compound  space group  case  functional  remark  density of states N(E) averaged over approximately E_F ± 0.4 eV [states/eV per atom]
Hf2NbSiO8  Cmm2, orthorhombic  constrained to the Hf2TiSiO8 lattice  DFT (r2SCAN)  doubtful  0.234